Calculated properties

the product complex of the gas-phase ligand exchange Cu(P(CH3)3)(acac) + AlH3 → CuH(P(CH3)3) + AlH2(acac), singlet; acac: acetylacetonate by ωB97X-D3(BJ) → distance between the Cu and O atoms whose bond is broken in the reaction 3.50 Å, copper-oxygen bond order from Mayer analysis for the bond that the reaction breaks 0.00, distance between the Al and H atoms whose bond is broken in the reaction 1.86 Å, aluminum-hydrogen bond order from Mayer analysis for the bond that the reaction breaks 0.42, d(Cu–H) for the bond formed by the reaction 1.63 Å, Mayer bond order of the Cu–H bond formed in the reaction 0.51
product complex of the gas-phase ligand exchange Cu(acac)2 + AlH(CH3)2 → CuH(acac) + Al(acac)(CH3)2, doublet; acac: acetylacetonate by ωB97X-D3(BJ) → distance between the Cu and O atoms whose bond is broken in the reaction 2.08 Å, copper-oxygen bond order from Mayer analysis for the bond that the reaction breaks 0.26, distance between the Al and H atoms whose bond is broken in the reaction 4.26 Å, aluminum-hydrogen bond order from Mayer analysis for the bond that the reaction breaks 0.00, d(Cu–H) for the bond formed by the reaction 1.52 Å, Mayer bond order of the Cu–H bond formed in the reaction 0.93